Compound; Symmetry; Functional; Remark; Result; expt.
orthorhombic ScSI; Pmmn; r²SCAN+D4; -; net spin moment 0.0 Bohr magnetons per atom; -
VOBr2; Ama2; r²SCAN+U; the magnetic order is undecided; net spin moment 0.2 Bohr magnetons per atom; -
Ba5Mn2O7; P-1; r²SCAN+U; -; E_form -2.6 eV per atom; -
tetragonal RbMnPdF6; I-4m2; r2SCAN; -; E_form -2.4 eV per atom; -
TlYF6; P21/m; r2SCAN; -; computed minimum direct energy gap 3.66 eV; -
orthorhombic CaFe2O4; C222_1; PBE; -; "D_calc 3.27 g/cm³; signed distance to the hull of all other phases (positive above) 22 meV per atom; cohesive energy of the solid 5.26 eV per atom"; CaFe2O4 (Pnma): density = 4.81 g/cm³
tetragonal LaAu2GaSi; I4mm; r2SCAN; -; mean atomic volume 20 Å3/atom; -
Au2ReCl6; C2/m; r²SCAN+rVV10; -; net spin moment 0.0 Bohr magnetons per atom; -
hexagonal Sr4FeOS4; P6_3mc; r2SCAN; -; E_form -2.2 eV per atom; -
tetragonal MgAu2O4; I4_1/a; HSE06; -; computed minimum direct energy gap 2.96 eV; -
cubic CsPaTe3; Pm-3m; r²SCAN+rVV10; -; net spin moment 0.0 Bohr magnetons per atom; -
tetragonal Ni5Rh4Pt; I4_1/a; r2SCAN; -; net spin moment 0.8 Bohr magnetons per atom; -